Ni$_{4}$SiGe$_{3}$ (space group #31) (under uniaxial strain of -1.5% in the [001] direction) was studied in PET-OMat-S (machine-learned potential), where its volume equals 13 Å³/atom.

Within MACE-MPA-0 (machine-learned potential), MnCrAl$_{2}$ (space group #225) is found to have a bulk modulus of 96 GPa.

MgGa$_{3}$ (space group #221) was studied in MACE-MPA-0 (machine-learned potential), where its longitudinal speed of sound in a polycrystal equals 3.427 km/s, its transverse speed of sound in a polycrystal equals 1.440 km/s and its elastic Debye temperature equals 182.6 K.

Cd$_{5}$SeTe$_{4}$ (space group #82) (under uniaxial strain of +3% in the [110] direction) was studied in PET-OMat-S+D3(BJ) (machine-learned potential), where its energy relative to the unstrained cell equals 2.706 meV/atom and its uniaxial stress, positive in tension equals 0.900 GPa.